MgLaSn (P4/nmm), (100) facet, 4.6 Å film | HISS | density of states within about 0.2 eV of the Fermi level 0.736 states/eV per atom